* the product complex of the gas-phase ligand exchange Rh(Me-amd)(CO)2 + GeH4 → RhH(CO)2 + GeH3N(C(CH3)(NCH3))(CH3), singlet; Me-amd: N,N'-dimethylacetamidinate: ωB97X-D3(BJ) Rh-N bond length (bond that breaks during the reaction) 2.11 angstrom, Mayer bond index of the Rh-N bond that the reaction cleaves 0.33, Ge-H bond length (bond that breaks during the reaction) 3.62 angstrom, Mayer bond index of the Ge-H bond that the reaction cleaves 0.00, distance between the Rh and H atoms that become bonded in the reaction 1.63 angstrom, rhodium-hydrogen bond order from Mayer analysis for the bond that the reaction forms 0.84